A Ga atom (bonded to 4 O at 1.80 to 1.90 Å) (the lower in coupling of 2 such) in amorphous Ga-Zn-O with Ga:Zn = 2:1 (melt-quench model no. 5, without defects) was studied in HSE06 on r2SCAN geometries (remark: such values missed their lab check; a learned potential made the glass), where its quadrupole coupling C_Q of ⁷¹Ga equals 20.8 MHz.

A Ga atom (with a share of the trapped electrons; neighbours O at 1.93, 1.96 and 2.00 Å; nearest metal Ga at 2.62 Å; 1.3 Å from the defect) at an O vacancy (charge 0; the missing O was bonded to 1 In and 2 Ga; nearest metals Ga at 1.3 Å, Ga at 1.4 Å, In at 2.6 Å, Ga at 3.3 Å and In at 3.7 Å) in amorphous In-Ga oxide (In:Ga = 1:5) was studied in LAK on r2SCAN geometries (remark: such values missed their lab check; a learned potential made the glass), where its quadrupole coupling C_Q of ⁷¹Ga equals -22.4 MHz and its field-gradient asymmetry η equals 0.41.

A Ga atom (bonded to 4 O; to 5 O without the defect; 2.61 Å from the defect) at interstitial H (charge -1; as a hydroxyl; nearest metals Ga at 2.4 Å, Ga at 2.5 Å, Ga at 2.6 Å, Ga at 2.6 Å and In at 2.8 Å) in amorphous In-Ga oxide (In:Ga = 1:2) was studied in r2SCAN (remark: such values missed their lab check; a learned potential made the glass; metals trap two of the electrons, and in HSE06 such forms are almost never as stable as charge +1; includes a lasting rearrangement of the glass), where its quadrupole coupling C_Q of ⁷¹Ga equals -13.5 MHz and its field-gradient asymmetry η equals 0.47.

Within HSE06 on r2SCAN geometries, a Ga atom (bonded to 4 O at 1.83 to 1.90 Å) in amorphous Ga-Zn-O with Ga:Zn = 1:1 (melt-quench model no. 5, without defects) (remark: such values missed their lab check; a learned potential made the glass) is found to have a quadrupole coupling C_Q of ⁷¹Ga of -8.3 MHz.